First-principles data

Within r2SCAN+D3(BJ)-ATM, a neutral Rh vacancy in Rh3Cu5 (R-3m) (32-atom cell) is found to have a density of states within about 0.4 eV of the Fermi energy of 0.827 states/eV per atom.
Within revTPSS, W₂BC₂ (Imm2, no. 44) is found to have a density of states within about 0.4 eV of the Fermi energy of 0.430 states/eV per atom.
Within DFT-PBEsol, a Mn-for-Sb substitution in Ba₂MgSbO₆ (Fm3̄m, no. 225) (1 in 4) is found to have a density of states within about 0.4 eV of the Fermi energy of 0.629 states/eV per atom, an electron spin polarization in an energy window around E_F of -7.62 %, a M_tot per cell of 0.780 μB and a maximum site-projected spin moment of 0.063 μB.
W₃Al₄ (I4/mmm, no. 139) was studied in DFT-r2SCAN, where its density of states within about 0.4 eV of the Fermi energy equals 0.587 states/eV per atom.